{"formula": "trigonal SrMgCu2Cd2", "sg": "P-3m1, no. 164", "xc": "r²SCAN-L", "volume per atom [Å³/atom]": 22.3}
{"formula": "rhombohedral ordered SnSe0.5S1.5", "sg": "R-3m, no. 166", "case": "(0001) plane strained biaxially by +2.4%, remaining dimensions unchanged", "xc": "HSE06", "computed band-gap energy [eV]": 1.58}
{"formula": "hexagonal RuGa2Al6", "sg": "P-62m, no. 189", "xc": "PET-OMat-S (machine-learned potential)", "K0 [GPa]": 86}
{"formula": "trigonal Hf3S3SeTe2", "sg": "P31m, no. 157", "xc": "LDA", "DOS within ~0.2 eV of EF [states/eV per atom]": 0.185}
{"formula": "monoclinic ordered Mg0.5Zn0.5SnSe1.5Te0.5", "sg": "Cm, no. 8", "xc": "HSE12s", "computed band-gap energy [eV]": 1.28}
{"formula": "cubic ZrIrCoAl", "sg": "F-43m, no. 216", "xc": "PBEsol+SOC", "DOS within ~0.2 eV of EF [states/eV per atom]": 0.371, "largest single-site spin moment (m_max) [μB]": 0.957, "maximum on-site orbital magnetic moment (absolute value) [μB]": 0.016}
{"formula": "Na2CdBr4", "sg": "Cmmm", "xc": "MACE-MPA-0 (machine-learned potential)", "volume per atom [Å³/atom]": 30.9}
{"formula": "tetragonal ordered Cd0.2Hg0.8Se", "sg": "I-4, no. 82", "xc": "PBEsol", "remark": "without LO-TO splitting", "highest-frequency Γ mode without LO–TO splitting [1/cm]": 183}
{"formula": "monoclinic Sr6Te3S2Se", "sg": "C2, no. 5", "xc": "HSE06", "heat of formation [eV/atom]": -2.08}
{"formula": "trigonal Sr2MgS3", "sg": "P-3m1, no. 164", "xc": "rev-vdW-DF2", "Debye temperature ΘD from the average sound velocity [K]": 358.0}
{"formula": "monoclinic ordered Cs0.5Rb0.5InO", "sg": "Cm, no. 8", "xc": "HSE06", "computed band-gap energy [eV]": 1.30}
{"formula": "cubic ordered Cd0.25Zn0.75S", "sg": "P-43m, no. 215", "xc": "PBEsol", "heat of formation [eV/atom]": -0.77}
{"formula": "trigonal MgCdZnO3", "sg": "P3m1, no. 156", "case": "ε_[1-100] = -1.5%, uniaxial", "xc": "r2SCAN", "total energy per atom referenced to zero strain [meV/atom]": 0.849, "uniaxial stress (tension positive) [GPa]": -1.278}
{"formula": "LaTaGe", "sg": "P4/nmm", "xc": "PET-OMat-S (machine-learned potential)", "Hill-averaged shear modulus GH [GPa]": 19.39, "Young's modulus E in the Hill approximation [GPa]": 51.77, "C11 [GPa]": 93.16, "C12 [GPa]": 84.34, "C13 [GPa]": 29.38, "C33 [GPa]": 53.05}
{"formula": "tetragonal Y2InCu3", "sg": "P4mm, no. 99", "xc": "LAK", "remark": "doubtful: it includes the strain energy of another functional's geometry", "heat of formation [eV/atom]": -0.16}
{"formula": "monoclinic Pd4Au", "sg": "C2/m, no. 12", "xc": "EAM (force field)", "K0 [GPa]": 185}
{"formula": "orthorhombic AlCoRhNi", "sg": "Pmmm, no. 47", "xc": "PBEsol", "magnetic moment [μB per atom]": 0.51}
{"formula": "dhcp Pd", "xc": "MEAM (force field)", "energy relative to fcc [meV/atom]": 10.16}
{"formula": "cubic ZrV4W", "sg": "F-43m, no. 216", "case": "at p = 3 GPa", "xc": "r2SCAN", "volume per atom [Å³/atom]": 14.9}
{"formula": "Mg3AlB8", "sg": "P6/mmm", "xc": "LDA", "DOS within ~0.4 eV of EF [states/eV per atom]": 0.192}
{"formula": "trigonal ordered Zn0.75Cd0.25As2", "sg": "P-3m1, no. 164", "xc": "LDA", "heat of formation [eV/atom]": 0.10}
{"formula": "cubic TaIrSi", "sg": "F-43m, no. 216", "xc": "HSE06", "computed minimum direct energy gap [eV]": 1.952}
{"formula": "HfZrO4", "sg": "I-4m2", "case": "+1.5% biaxial strain in the (001) plane, other dimensions held", "xc": "r2SCAN", "mean nearest-neighbour distance [Å]": 2.091, "minimum first-shell coordination distance d_min of O [Å]": 2.085, "longest O–X distance (X = first-shell neighbor) [Å]": 2.165}
{"formula": "YHfNbO6", "sg": "P-31c", "xc": "PBEsol", "heat of formation [eV/atom]": -3.26}